Calculated properties

Calculations on cobalt sesquisulfide (Co$_{2}$S$_{3}$) (R$\bar{3}$c) (in the Mn$_{2}$S$_{3}$ lattice) with hybrid DFT (HSE06) (remark: doubtful) yield a calculated smallest direct gap of 1.186 eV. With DFT (r2SCAN), we obtain for TiCaCl$_{6}$ (R$\bar{3}$) an energy of formation of -2.1 eV/atom. Calculations on MoZr$_{4}$N$_{4}$ (I4/m) with vdW-DF3-opt2 yield a density of states within about 0.2 eV of the Fermi level of 0.238 states/eV per atom. With SevenNet-l3i5 (machine-learned potential), we obtain for ZnAu$_{2}$O$_{4}$ (Fd$\bar{3}$m) (remark: without LO-TO splitting) a top optical phonon of 475 cm-1. Calculations on CaLa5S8 (I-4) with DFT-PBEsol yield a lowest optical phonon at the zone centre (negative if imaginary) of 80.83 cm⁻¹. With DFT-PBEsol, we obtain for Ni$_{2}$Co$_{2}$GeSi (P4/mmm) a volume of 12 Å³/atom. With hybrid DFT (HSE06), we obtain for CdAuF5 (P-1) (-0.75% biaxial strain in the (001) plane) a calculated smallest direct gap of 4.561 eV. With MACE-MPA-0+D3(BJ) (machine-learned potential), we obtain for lithium orthoniobate (Li$_{3}$NbO$_{4}$) (I$\bar{4}$2m) an elastic constant C44 of 46.73 GPa, a Poisson's ratio (Hill average) of 0.293, a longitudinal speed of sound in a polycrystal of 5.827 km/s, a transverse speed of sound in a polycrystal of 3.154 km/s and an elastic Debye temperature of 464.9 K. With SOGGA, we obtain for AuCuSnTe3 (P21/m) (on the lattice of AgCuSnTe3) a density of states within about 0.4 eV of the Fermi level of 0.450 states/eV per atom. Calculations on ZnAl$_{5}$Y$_{4}$ (Amm2) (uniaxial [100] strain of +1%, laterally clamped) with r2SCAN+SOC yield a calculated band gap of 0.0 eV. With DFT-PBEsol, we obtain for Sn$_{3}$Hg$_{3}$Se$_{4}$Te$_{2}$ (C2/m) an energy of formation of -0.2 eV/atom. Calculations on Mo$_{2}$TiSi$_{2}$C$_{5}$ (P3m1) with RPA@r2SCAN yield an energy of formation of 0.1 eV/atom. With hybrid DFT (HSE06), we obtain for Hf$_{2}$BiKO$_{6}$ (R3) a volume of 14 Å³/atom. With hybrid DFT (HSE06), we obtain for ZrCaK$_{2}$Se$_{4}$ (P2/m) a volume of 28 Å³/atom. With DFT-PBEsol, we obtain for FeCoPd4Ni5 (Cm) (-3% biaxial strain in the (001) plane) a lattice constant a of 12.71 Å, a lattice constant b of 3.538 Å, a lattice constant c of 5.994 Å, a density of 10.65 g/cm³, a mean distance to the nearest neighbour of 2.460 Å and a shortest distance from Co to its first shell of neighbours of 2.429 Å. Calculations on PtCoRuTa (Pmmm) with SevenNet-0 (machine-learned potential) yield a bulk modulus of 252 GPa. Calculations on C$_{5}$H$_{5}$I$_{3}$GaN (P2$_{1}$/c) with rVV10 yield an energy of formation of -0.3 eV/atom. Calculations on FeSi-type chromium monogermanide with SevenNet-l3i5 (machine-learned potential) yield a volume of 14 Å³/atom. With rev-vdW-DF2, we obtain for PtRuP (F$\bar{4}$3m) (+1% (110) biaxial strain, out-of-plane dimension fixed) a calculated band gap of 0.0 eV. With hybrid DFT (HSE06), we obtain for VInF3 (Pm-3m) a calculated band gap of 2.3 eV. Calculations on IrLa$_{4}$SeS$_{2}$ (P2/m) with hybrid DFT (HSE06) (remark: doubtful: it includes the strain energy of another functional's geometry) yield an energy of formation of -1.9 eV/atom. Calculations on FeMn$_{3}$Y$_{2}$Si$_{4}$ (P$\bar{4}$m2) with MGGAC yield a net moment of 0.9 μB/atom. With AM05, we obtain for HgIn7 (Fm-3m) a density of states within about 0.2 eV of the Fermi level of 0.386 states/eV per atom. With DFT-PBEsol, we obtain for Ir$_{3}$Ag$_{2}$Co$_{2}$ (Cm) a lattice constant a of 9.184 Å, a lattice constant b of 2.693 Å, a lattice constant c of 7.806 Å, a density of 15.68 g/cm³, a mean distance to the nearest neighbour of 2.546 Å and a β of the conventional cell of 92.48 °.